* pyrophanite (MnTiO3) [R-3], (01-12) surface: the study of adsorption in HSE06+D4 (starting from r2SCAN's structures) hydrogen adsorption energy E_ads at the HSE06-D4 level 0.25 eV
* BeGa2Te4 [I-4]: HSE calculated band gap 1.58 eV
* Fe8VO4(PO4)7 [P1]: r2SCANh r²SCANh bandgap E_g 3.63 eV, difference between the direct and fundamental band gaps (r2SCANh) 0.02 eV
* NbSe7F48 [R-3]: r²SCAN E_f -1.87 eV per atom
* Sc3Cu4Si4 (1 2 1) [Immm]: r²SCAN surface formation energy 1.53 J/m2
* LiMoO2 [P-1]: r²SCAN modulus of rigidity (G) 101 GPa, elastic modulus 251 GPa
* CaHg2Te3 [Cc]: G0W0 with spin-orbit coupling calculated band gap 0.81 eV
* lithium hexahydroxostannate [P21/c]: HSE average volume per atom 8.6 Å³ per atom
* InBF4 [Pnma]: r2SCAN+rVV10, harmonic min ω_opt(Γ) (r2SCAN, < 0 if imaginary) 30 cm^-1, frequency of the top phonon branch at Γ at the r2SCAN level, ignoring LO-TO splitting 1133 cm^-1, lowest r2SCAN phonon frequency at zone-boundary points q = G/2 (negative if imaginary) 20 cm^-1, max. imag. phonon freq. (r2SCAN, listed as negative, 0 if none) 0 cm^-1, highest phonon frequency calculated with r2SCAN 1142 cm^-1, average phonon frequency (r2SCAN) 374 cm^-1
* β-chromium arsenate: r2SCAN+rVV10 average volume per atom 11.0 Å³ per atom
* Al4Si2O8(OH)F3 [Pc]: r²SCAN magnetization M 0.00 μB/atom
* L12 ScPt3 [Pm-3m], (211) surface: r²SCAN surface formation energy 2.23 J/m2
* TiPtAl [P63/mmc]: r²SCAN maximum local moment m_max 0.40 μ_B, magnetisation μ_0M 0.00 T, absolute spin polarisation at the Fermi level 0.00 %, FM stabilisation energy against the most favourable competing order -5 meV per magnetic atom
* BaP8 [P-1]: r2SCAN+rVV10 B_0 44 GPa
* SrCaAl4O8 (0 1 1) [Imm2]: r²SCAN surface formation energy 1.49 J/m2
* In5As3Se3 [Pmm2]: HSE calculated minimum vertical gap between the valence and conduction bands 0.86 eV, density 5.24 g/cm^3, signed distance to the hull of all other phases (positive above) 10 meV/atom
* Cr3Si-type Nb3Sb (1 1 0): r²SCAN surface formation energy 2.07 J/m2
* Mo7Cr [R-3m]: r²SCAN modulus of rigidity (G) 121 GPa, elastic modulus 310 GPa
* CaScH5 [C2/c]: r²SCAN B_0 59 GPa
* TiZn3Ga3 [R-3m]: r²SCAN (remark: with most of the surface rearranged) elongation of the Wulff shape 1, ECS flatness 1.18, area fraction of the dominant facet family in the Wulff shape 48 %, ⟨γ⟩_Wulff 1.163 J/m2, nanoparticle formation energy (size 5 nm) -0.062 eV per atom, degree of sphericity of the equilibrium crystal habit 0.93
* Mn3C2 [R-3c], H interstitial defect (H_i): r²SCAN binding energy (BE) of one additional H atom -0.53 eV, partial atomic volume of a single added H atom 0.6 Å3, change in the cell's net magnetic moment due to a single hydrogen interstitial -0.28 μ_B, loss of net moment upon insertion of a single hydrogen atom 0.28 μ_B
* wolframite-type ScNbO4 [P2/c]: r2SCAN's bands and phonons, by Fröhlich's formula Fröhlich coupling constant α of the more strongly coupled carrier (r2SCAN phonons) 3.5
* Mg4GaAl3Cr4S16 [P2/m]: r²SCAN maximum local moment m_max 2.78 μ_B, magnetisation μ_0M 0.00 T, FM stabilisation energy against the most favourable competing order -8 meV per magnetic atom
* barium zinc niobate [P-3m1]: r²SCAN density 6.49 g/cm^3, signed distance to the hull of all other phases (positive above) -24 meV/atom, cohesive energy 6.06 eV per atom; vs experiment: density = 6.511 g/cm³ (1:2 ordered hexagonal perovskite, theoretical density from lattice parameters)